Formula	Symmetry	Case	Functional	Remark	Result
carbon (C)	Fd-3m	C knock-on, bonded to 4 C, 184-atom cell at 0 K	r2SCAN molecular dynamics	not checked against measurements	mean threshold displacement energy (for any lasting damage, over 6 random directions) 39.5 eV; lowest threshold displacement energy (for any lasting damage, of 10 directions tried) 26.0 eV; mean threshold displacement energy (for a Frenkel pair, not necessarily of the struck atom, over 6 random directions) 45.6 eV; lowest threshold displacement energy (for a Frenkel pair, not necessarily of the struck atom, of 10 directions tried) 31.1 eV
Si	Fd-3m	recoiling Si atom, bonded to 4 Si, 144-atom cell at 0 K	r2SCAN molecular dynamics	not checked against measurements; may be too low, as the damage wasn't relaxed; well under a published calculation's	mean threshold displacement energy (for any lasting damage, over 24 random directions) 17.9 eV; mean threshold displacement energy (for a Frenkel pair, not necessarily of the struck atom, over 24 random directions) 18.4 eV